intermetallic Sc4Co2Cu (space group R-3m), (10-11) surface, 11.2 Å thick layer by DFT (PBEsol) -> γ_surf 1.69 J/m^2
intermetallic NiSnBi (space group R-3m), (11-20) surface, 6.4 Å thick layer by SevenNet-l3i5 (machine-learned potential) -> γ_surf 0.47 J/m^2
strontium zinc fluoride SrZn2F6 (space group P-31m), (11-20) surface, 8.0 Å thick layer by r2SCAN+D3(BJ)-ATM -> γ_surf 0.71 J/m^2
Ag2TeS (space group Cmc21), (110) surface, 4.1 Å thick layer by DFT (PBEsol) -> γ_surf 0.29 J/m^2
FeNi5 (space group Pmmm), (110) surface, 4.0 Å film by DFT (PBEsol) -> γ_surf 2.29 J/m^2
intermetallic BaPtNiAl5 (space group Imm2), (100) surface, 6.2 Å thick layer by DFT (PBEsol) -> γ_surf 1.31 J/m^2
TiTa (space group Cmmm), (100) surface, 6.9 Å film by HSE06 hybrid DFT (remark: doubtful: it includes the strain energy of another functional's geometry) -> γ_surf 2.36 J/m^2
intermetallic La3IrPt2 (space group C2/m), (100) surface, 6.9 Å thick layer by HSE06 hybrid DFT (remark: doubtful: it includes the strain energy of another functional's geometry) -> γ_surf 1.03 J/m^2
intermetallic Ti4Mo (space group P21/m), (010) surface, 6.5 Å thick layer by r2SCAN meta-GGA -> γ_surf 2.11 J/m^2
Sc3SbSe2 (space group C2/c), (010) surface, 11.7 Å film by r2SCAN meta-GGA -> γ_surf 0.89 J/m^2
barium nickel phosphide BaNi3P2 (space group C2/m), (100) surface, 19.8 Å thick layer by WC (remark: doubtful: it includes the strain energy of another functional's geometry) -> γ_surf 1.35 J/m^2
potassium gallium selenide KGaSe2 (space group C2/c), (001) surface, 21.4 Å thick layer by HSE06 hybrid DFT -> γ_surf 0.30 J/m^2